r²SCAN run on low-density amorphous structure of InGaZnO4 at 4.75 grams per cubic centimetre, Ga atom (bonded to 4 O; 3.16 Å from the defect) at an O vacancy (charge +2; the missing O was bonded to 1 In and 2 Ga; nearest metals In at 2.0 Å, Ga at 2.7 Å, Ga at 3.0 Å, Ga at 3.2 Å and Ga at 3.7 Å) (remark: such values missed their lab check; a learned potential made the glass; includes a lasting rearrangement of the glass) finished: quadrupole coupling C_Q of ⁷¹Ga = 22.0 MHz, field-gradient asymmetry η = 0.88
r²SCAN run on amorphous indium gallium zinc oxide with an atomic ratio of In:Ga:Zn = 1:3:2, Ga atom (bonded to 4 O; 2.39 Å from the defect) at interstitial H (charge +1; as a hydroxyl; nearest metals Ga at 2.4 Å, Zn at 2.5 Å, Zn at 2.8 Å, Zn at 2.9 Å and Zn at 2.9 Å) (remark: such values missed their lab check; a learned potential made the glass) finished: quadrupole coupling C_Q of ⁷¹Ga = 9.0 MHz, field-gradient asymmetry η = 0.49
LAK on r2SCAN geometries run on amorphous indium gallium zinc oxide with an atomic ratio of In:Ga:Zn = 1:2:1, Ga atom (bonded to 5 O; 3.45 Å from the defect) at interstitial H (charge +1; as a hydroxyl; nearest metals In at 2.5 Å, Ga at 2.5 Å, In at 2.6 Å, Ga at 3.0 Å and Ga at 3.0 Å) (remark: such values missed their lab check; a learned potential made the glass; includes a lasting rearrangement of the glass) finished: quadrupole coupling C_Q of ⁷¹Ga = -17.0 MHz
r²SCAN run on Ga2O3 in the amorphous state, Ga atom (bonded to 4 O at 1.82 to 1.83 Å), quenched structure 3, no defects (remark: such values missed their lab check; a learned potential made the glass) finished: quadrupole coupling C_Q of ⁷¹Ga = -7.5 MHz, field-gradient asymmetry η = 0.27
r²SCAN run on a-GaZnO (Ga:Zn = 2:1), Ga atom (bonded to 4 O; 3.04 Å from the defect) at an O vacancy holding one H (charge -1; as H on metal; the missing O was bonded to 2 Ga and 1 Zn; nearest metals Ga at 1.3 Å, Ga at 2.0 Å, Zn at 2.1 Å, Ga at 3.1 Å and Ga at 3.3 Å) (remark: such values missed their lab check; a learned potential made the glass; metals trap two of the electrons, and in HSE06 such forms are almost never as stable as charge +1) finished: quadrupole coupling C_Q of ⁷¹Ga = -14.3 MHz, field-gradient asymmetry η = 0.54
r²SCAN run on a-InGaO (In:Ga = 3:1), Ga atom (bonded to 4 O; 3.43 Å from the defect) at an O vacancy holding one H (charge +1; as H on metal; the missing O was bonded to 3 In and 1 Ga; nearest metals In at 2.1 Å, In at 2.4 Å, In at 2.5 Å, Ga at 3.2 Å and Ga at 3.4 Å) (remark: such values missed their lab check; a learned potential made the glass; includes a lasting rearrangement of the glass) finished: quadrupole coupling C_Q of ⁷¹Ga = 15.9 MHz, field-gradient asymmetry η = 0.39
HSE06 on r2SCAN geometries run on amorphous indium gallium zinc oxide with an atomic ratio of In:Ga:Zn = 2:2:1, Ga atom (bonded to 5 O at 1.87 to 1.98 Å), quenched structure 2, no defects (remark: such values missed their lab check; a learned potential made the glass) finished: quadrupole coupling C_Q of ⁷¹Ga = -5.7 MHz